Within rev-vdW-DF2//r²SCAN+rVV10, the reaction [C3H8N]* + HfCl4 → Cl* + [C3H8N]HfCl3* at a full inhibitor layer of trimethylamine (bound by NMe3 → C3H8N* + ½ H2; 3.4 per nm²) on W(110) (clean surface) (1.48 nm² cell) (remark: not checked against measurements; includes a rearrangement of the surface; the top may be a constrained point on the way into the layer) is found to have an ETS − E(separated reactants) of 0.23 eV and an activation barrier relative to the adsorbed state of 0.65 eV.
Within r2SCAN, SiGe (F-43m) with Sb on 6.25% of the Ge sites (1.5×10²¹ cm⁻³) (ordered alloy, periodic array of neutral dopants, at the undoped r2SCAN lattice, no spin-orbit coupling) (remark: the same calculation in HSE06 missed its lab check; the sampled k-points may miss some valleys) is found to have a Fermi level position above the VBM of 1.110 eV, an optical effective mass of electrons m*_opt of 0.392 m0 and a Drude plasma frequency of 2.27 eV.
WAl5 (#182) (r2SCAN structure) was studied in LAK + Boltzmann transport with a constant mean free path (remark: not checked against measurements), where its transverse orbital magnetoresistance ratio averaged over three axes for field times mean free path of 100 T nm equals 0.64 %, its transverse orbital magnetoresistance ratio averaged over three axes for field times mean free path of 1000 T nm equals 22 %, its ordinary (orbital) longitudinal magnetoresistance averaged over three axes at a field–mean-free-path product of 100 T nm equals 0.16 % and its ordinary (orbital) longitudinal magnetoresistance averaged over three axes at a field–mean-free-path product of 1000 T nm equals 6.2 %.
Within PW6B95-D3(BJ) on a saddle from the learned potential OrbMol-v2, the gas-phase oxidative addition MoBr4 + SiH4 → MoH(SiH3)Br4 (remark: not checked against measurements; DFT didn't confirm this saddle) is found to have a singlet TS electronic energy with respect to the isolated reactants of 86.5 kJ/mol.
Within r2SCAN, an O atom (bonded to 2 In and 2 Zn; 2.91 Å from the defect) at an O vacancy (charge 0; the missing O was bonded to 1 In, 1 Ga and 1 Zn; nearest metals Ga at 1.6 Å, Zn at 1.7 Å, In at 2.3 Å, In at 3.0 Å and Zn at 3.1 Å) in amorphous In-Ga-Zn oxide (In:Ga:Zn = 4:2:3) (remark: not checked against measurements; a learned potential made the glass; with the core hole its sign may differ) is found to have an initial-state contribution to the O 1s binding energy shift from the average over O atoms in the defect-free film of -0.53 eV and an initial-state chemical shift of the O 1s XPS binding energy from the same atom's defect-free value of 0.03 eV.
AlCl3 adsorbed on H-terminated Si(100)-(2×1) with one H per dimer atom (coverage 0.85 per nm², intact) was studied in CCSD(T)-corrected RPA+rSE//r²SCAN+rVV10 (remark: not checked against measurements; counts from the monomer, though the vapour can be largely dimers), where its E_slab+ads − E_slab − E_ads,free equals -0.74 eV.
Within r²SCAN-D4//PBE0-D3(BJ), the gas-phase reaction Hf(NHiPr)(NMe2)3 → Hf(NH2)(NMe2)3 + propene (remark: not checked against measurements) is found to have a one-step enthalpic barrier at 298 K of 274.8 kJ/mol.
Within PBEsol, a single Cu adatom on bare α-MoO3(010) (unreacted with the surface) (remark: the same calculation in r2SCAN+rVV10 missed its lab check) is found to have a single-atom adsorption strength relative to the gas-phase atom (higher = more strongly bound) of 3.00 eV.
Within r²SCAN ΔSCF on r²SCAN+rVV10 geometries, a surface Ta atom (bonded to 5 N, and to F of the adsorbate; 0.5 Å below the adsorbate-free surface's top heavy atom; one of 3 alike) beside reacted ClF3 (split into Cl (on Ta) and 3 × F (on Ta)) on TaN(100) (cubic, clean, distorted) (coverage 0.65 per nm²) (remark: its lab check passed, but had no case like this; the thin slab distorts; the surface is metastable, as it has a lower form; the slab is probably too thin, so it may be 0.4 eV off; other products may be lower) is found to have a Ta 4f7/2 CLS relative to the substrate component of 0.35 eV, an initial-state part of BE(Ta 4f7/2) − BE(substrate Ta 4f7/2) of 0.15 eV and a core-hole screening contribution to the Ta 4f7/2 BE shift relative to the substrate signal of 0.20 eV.
Within r2SCAN, an O atom (bonded to 2 In and 2 Ga at 1.90 to 2.46 Å) in amorphous In-Ga oxide (In:Ga = 2:1) (defect-free, quenched sample 2) (remark: such values missed their lab check; a learned potential made the glass) is found to have a ¹⁷O C_Q of -3.92 MHz and an asymmetry parameter η of the electric field gradient tensor of 0.59.
Ni(Me-amd)2 adsorbed on Ni/Si-terminated NiSi(111) precovered with 2.6 Si per nm² (1.54 nm² cell, Me-amd: N,N'-dimethylacetamidinate) was studied in rev-vdW-DF2 (remark: the surface itself rearranges), where its net charge of the adsorbed species by Bader analysis equals -1.17 e, its adsorbate-induced work function change equals -1.65 eV and its maximum harmonic vibrational wavenumber of the adsorbate equals 3071 cm^-1.
Within r²SCAN+rVV10, the band of the O-H stretch of hydrogen-bonded OH bonded to Si (the higher in wavenumber of 2 such; one mode per cell) at the reacting site before the step O-H* + Hf(NEtMe)4 → O-Hf(NEtMe)3* + HNEtMe on amorphous SiO2 slab bearing 4.1 OH per square nanometer of surface (1.5 nm² cell) (remark: not checked against measurements; one small patch, and a learned potential made the glass) is found to have an IIR per cell (E ⊥ surface) of 12 km/mol.